formula, case, theory, remark, result
wurtzite GaN with Y on 16.7% of the cation sites, "(0001) film at +3% biaxial strain, one quasi-random Ga40Y8N48 cell, uniform polarization reversal through the layered hexagonal structure", r2SCAN+rVV10, -, transition-state cell volume normalised by the number of cation sites 23.92 Å^3; ratio of lattice constants c/a at the transition state 1.427; calculated band gap (at the transition state) 1.7 eV
isolated W adatom on one Pd layer pseudomorphic with Ru(0001), -, r2SCAN+rVV10, not checked against measurements; functionals disagree on its spin; the added element's arrangement is assumed, Ea for hopping along the fast-diffusion direction 0.158 eV; energy barrier for the exchange mechanism with a surface atom 0.651 eV
[ReO3F(H2O)2] (solvent: water), "oct., spin mult. 1", B3LYP-D4/C-PCM with 12 explicit outer waters, -, d_avg(Re–F) 1.967 Å; average Re–O(oxo) bond length 1.724 Å; Re–water bond distance (avg.) 2.209 Å; nHB donated to outer-shell waters 4; total number of HBs accepted from the outer solvating waters 4
"In,Ta-codoped polar orthorhombic ZrO2 (Pca2₁) with 6.25% In and 6.25% Ta on the cation sites", "cell and ions relaxed to zero stress, single Zr28In2Ta2O64 SQS cell, single-domain state, 1 along the long axis, 3 along P measured from the fluorite phase", r2SCAN+rVV10, not checked against measurements, elastic stiffness C44 86 GPa; elastic stiffness C55 86 GPa; elastic stiffness C66 123 GPa